With HSE06 ΔSCF on r²SCAN+rVV10 geometries, we obtain for a C atom (in C3H9OSi; bonded to 3 H and Si; one of 2 alike) of the adsorbed product of the step O-H* + SiMe3(OMe) → O-SiMe2(OMe)* + CH4 on amorphous SiO2 with 4.1 OH groups/nm² (coverage 0.69 per nm²) (remark: its lab check passed, but had no case like this; one small patch, and a learned potential made the glass; the surface is metastable, as it has a lower form; the product may have lower forms) a C 1s core ionization energy (relative to the vacuum level of the surface with no adsorbate, calibrated using one experimental peak) of 289.93 eV.